DFT results

clean (010)-oriented NiSi surface (Pnma convention, b shorter than a and c), I atom (bonded to 2 Ni of the surface) of reacted TiI4 (split into I2Ti (on Ni and Si), I (on Si) and I (on Ni)), surface coverage 0.89 nm⁻² by r2SCAN+rVV10 (remark: the thin slab distorts; the surface is metastable, as it has a lower form; other products may be lower) → shortest I(adsorbate)–Ni(surface) bond length 2.58 angstrom, longest I–Ni bond length to the surface 2.64 angstrom, height above the topmost non-hydrogen atom of the adsorbate-free surface 2.3 angstrom